Simulation summary

According to DFT-r2SCAN, interstitial O near the interface of SiO$_{2}$ on Si$_{0.75}$Ge$_{0.25}$(110) strained to Si (0.3 Å into the Si0.75Ge0.25 from interface 1, bonded to 2 Si at charge 0, bonded to 2 Si at charge -2, Fermi level at the VBM of Si0.75Ge0.25, against O2 molecules) (remark: one site in one model; its rebonding leaves an atom further out short of a bond; not checked against measurements) has a formation energy (charge -1) of -0.44 eV.
At the DFT-r2SCAN level, a near-interface In vacancy at Al$_{2}$O$_{3}$ on In-terminated InP(001) (6.5 Å into the InP from interface 1, the upper cation-terminated (001) face of InP against Al2O3, at a site bonded to 4 P, Fermi level at the VBM of InP, against tetragonal In) (remark: one site in one model; the defect moves or rebonds away from this site; not checked against measurements) shows a formation energy (charge 0) of 3.58 eV and a formation energy (charge -1) of 4.67 eV.
At the HISS level, C_Si in the vicinity of the SiO$_{2}$/Si$_{3}$N$_{4}$ heterointerface (1.8 Å into the amorphous SiO2 from interface 2, at a site bonded to 1 N + 3 O, Fermi level at the VBM of amorphous Si3N4, against graphite and Si) (remark: one site in one model; includes a wider rearrangement of the stack; not checked against measurements) shows a formation energy (charge 0) of 4.20 eV.
At the HISS level, interstitial oxygen in amorphous indium zinc oxide (In:Zn = 2:1) (at a site where it rests at charge 0 as a peroxide ion, with O bonded to In at 2.26 Å, In at 2.31 Å, In at 2.34 Å, and O bonded to In at 2.22 Å, In at 2.33 Å, Zn at 2.47 Å, Fermi level at the conduction band minimum, against ½O2) (remark: a learned potential made the glass; not checked against measurements, and a related check on crystals missed; one site in one model; includes a lasting rearrangement of the glass) shows a formation energy (charge -2) of -1.72 eV.
At the RPBE//rev-vdW-DF2 level, Al(iPr-amd) adsorbed on Al-terminated NiAl(100) (iPr-amd: N,N'-diisopropylacetamidinate) (remark: the same calculation in rev-vdW-DF2 missed its lab check) shows a formation energy (against Al(s), CH4(g), NH3(g) and H2(g)) of 7.82 eV.
At the HISS level, Zn in place of Si near the interface of amorphous SiO$_{2}$ atop amorphous InGaZnO$_{4}$ in model 2 (1.6 Å into the amorphous SiO2 from interface 2, at a site bonded to 4 O, Fermi level at the VBM of amorphous InGaZnO4, against hcp Zn and Si) (remark: one site in one model; includes a wider rearrangement of the stack; a hybrid's energy for a metal is a doubtful reference; not checked against measurements) shows a formation energy (charge -1) of 9.51 eV.
According to DFT-r2SCAN, fluorine interstitial in a-In$_{2}$O$_{3}$ (site where it relaxes to a fluoride ion in the -1 charge state, d(F–In) = 2.30, 2.33, 2.35 Å, E$_{F}$ = E$_{C}$, μ_F = ½E(F$_{2}$)) (remark: a learned potential made the glass; not checked against measurements; one site in one model) has a formation energy (charge -1) of -2.81 eV.
According to optB88-vdW//rev-vdW-DF2, Ta(CH3O)4(NH3) adsorbed on N-terminated ε-TaN(10-11) (remark: the same calculation in rev-vdW-DF2 missed its lab check) has a formation energy (against Ta(s), CH4(g), H2O(g), NH3(g) and H2(g)) of -4.09 eV.
According to RPBE//rev-vdW-DF2, SiH$_{3}$SiH$_{2}$SiH$_{2}$ adsorbed on the CO-precovered Si-terminated Mo$_{3}$Si(110) surface (3.0 CO/nm²) (slab cell with a surface area of 1.35 nm²) (remark: the same calculation in rev-vdW-DF2 missed its lab check on clean surfaces) has a formation energy (against SiH4(g) and H2(g)) of -0.70 eV.
According to DFT-r2SCAN, a Si vacancy close to the Si(001)/SiO$_{2}$ interface in model no. 3 (in Si, d = 2.0 Å from interface 2, site CN = 4 (Si), E$_{F}$ − E$_{V}$(Si) = 0, referenced to Si) (remark: one site in one model; a nearby site is lower; a lower state of another sort isn't counted; not checked against measurements) has a formation energy (charge +2) of 4.55 eV.
According to HISS, a missing Ga atom near the Al$_{2}$O$_{3}$/Ga-terminated GaAs(001) interface (9.0 Å into the GaAs from interface 2, the lower cation-terminated (001) face of GaAs against Al2O3, at a site bonded to 4 As, Fermi level at the VBM of GaAs, against α-Ga) (remark: one site in one model; a hybrid's energy for a metal is a doubtful reference; not checked against measurements) has a formation energy (charge -1) of 4.89 eV, a formation energy (charge -2) of 5.48 eV and a formation energy (charge -3) of 6.39 eV.
At the DFT-r2SCAN level, O_i near the a-HfO$_{2}$/a-InGa$_{3}$Zn$_{2}$O$_{8}$ interface (0.1 Å into the amorphous HfO2 from interface 2, bonded to 1 In + 2 O at charge +2, bonded to 2 Ga + 1 In + 1 Zn at charge -2, Fermi level at the VBM of amorphous InGa3Zn2O8, against O2 molecules) (remark: one site in one model; its depth differs with its charge; not checked against measurements) shows a formation energy (charge +2) of 0.74 eV.
According to r2SCAN+rVV10//rev-vdW-DF2, Rh(CH$_{3}$C(O)CHC(CH$_{2}$)O)(C$_{2}$H$_{4}$)$_{2}$/Rh(100) (remark: the same calculation in rev-vdW-DF2 missed its lab check; some starts fell apart, so it may be short-lived) has a formation energy (against Rh(s), CH4(g), H2O(g) and H2(g)) of 7.44 eV.
According to rev-vdW-DF2, adsorbed SiH$_{3}$ on the Si-terminated (10$\bar{1}$2) surface of TaSi$_{2}$ at a preadsorbed Si coverage of 11.8 atoms nm⁻² (slab cell with a surface area of 1.53 nm²) (remark: this method missed its lab check on clean surfaces) has a formation energy (against SiH4(g) and H2(g)) of -0.83 eV and a change in adsorption energy from the clean surface (positive if weaker) of 0.06 eV.
According to DFT-r2SCAN, an O vacancy near the interface of Al2O3 on As-terminated In0.5Ga0.5As(001) (2.1 Å into the amorphous Al2O3 from interface 2, the lower As-terminated (001) face of In0.5Ga0.5As against Al2O3, at a site bonded to 3 Al, Fermi level at the VBM of In0.5Ga0.5As, against O2 molecules) (remark: one site in one model; not checked against measurements) has a formation energy (charge 0) of 6.02 eV.
According to r2SCAN+rVV10//rev-vdW-DF2, Al(C2H5)(dmap) adsorbed on Al/Cu-terminated θ-CuAl2(101) (dmap: 1-dimethylamino-2-propoxide) (remark: the same calculation in rev-vdW-DF2 missed its lab check) has a formation energy (against Al(s), CH4(g), H2O(g), NH3(g) and H2(g)) of 3.16 eV.
At the DFT-r2SCAN level, interstitial O near the interface of amorphous Al2O3 on amorphous InGaZn4O7 (4.3 Å into the amorphous InGaZn4O7 from interface 1, bonded to 1 Ga + 1 In + 2 Zn at charge 0, bonded to 2 Al + 1 In + 1 Zn at charge -2, Fermi level at the VBM of amorphous InGaZn4O7, against O2 molecules) (remark: one site in one model; its depth differs with its charge; not checked against measurements) shows a formation energy (charge -1) of 2.03 eV.
At the DFT-HSE06 level, interstitial O in amorphous InGaZnO4 of low density (5.53 g/cm³) (at a site where it rests at charge 0 as a peroxide ion, with O bonded to Ga at 1.86 Å, and O bonded to Zn at 2.12 Å, Zn at 2.14 Å, In at 2.22 Å, Fermi level at the conduction band minimum, against ½O2) (remark: a learned potential made the glass; not checked against measurements, and a related check on crystals missed; one site in one model; a lower form exists) shows a formation energy (charge -2) of -1.02 eV.
According to rev-vdW-DF2, NH$_{2}$NH adsorbed on Ir(111) precovered with 1.9 hfac per nm² (1.61 nm² cell, hfac: hexafluoroacetylacetonate) (remark: this method missed its lab check on clean surfaces) has a formation energy (against NH3(g) and H2(g)) of 0.10 eV.
According to RPBE//rev-vdW-DF2, SiH$_{3}$SiH$_{2}$ on Ni/Si-terminated NiSi(111) at an initial Ni adatom coverage of 7.8 × 10¹⁴ cm⁻² (slab cell with a surface area of 1.16 nm²) (remark: the same calculation in rev-vdW-DF2 missed its lab check on clean surfaces; an adsorbate has partly split; an adsorbed state may be short-lived) has a formation energy (against SiH4(g) and H2(g)) of -1.79 eV and a change in adsorption energy from the clean surface (positive if weaker) of -1.41 eV.
At the HISS level, interstitial sodium near the Si$_{4}$O$_{5}$N$_{2}$/Si(001) heterointerface (1.4 Å into the amorphous Si4O5N2 from interface 2, bonded to 6 O at charge +1, Fermi level at the VBM of Si, against bcc Na) (remark: one site in one model; a hybrid's energy for a metal is a doubtful reference; not checked against measurements) shows a formation energy (charge +1) of -1.15 eV.
At the DFT-HSE06 level, O vacancy in amorphous In–Si–Zn–O with a cation ratio In:Si:Zn of 3:1:2 (mean of 3 O sites each with 3 In nearest neighbours, E$_{F}$ = E$_{CBM}$, ½O$_{2}$ reference) (remark: a learned potential made the glass; not checked against measurements) shows a formation energy (charge +2) of 2.98 eV.
At the HSE06 (relaxed in HSE06) level, interstitial hydrogen in amorphous indium magnesium zinc oxide (In:Mg:Zn = 3:1:2) (mean over sites, E$_{F}$ = E$_{c}$, versus ½H$_{2}$) (remark: a learned potential made the glass; not checked against measurements) shows a formation energy (charge +1) of -0.80 eV and a formation energy (charge -1, counting only the hydride at -1) of 1.11 eV.
At the DFT-HSE06 level, O_i near the a-HfO$_{2}$/a-Al$_{2}$O$_{3}$ interface (3.2 Å into the amorphous HfO2 from interface 2, bonded to 1 Al + 1 Hf + 1 O at charge +2, bonded to 1 Al + 2 Hf at charge -2, Fermi level at the VBM of amorphous HfO2, against O2 molecules) (remark: one site in one model; includes a wider rearrangement of the stack; not converged with the cell's size; its depth differs with its charge; not checked against measurements) shows a formation energy (charge +2) of -1.05 eV.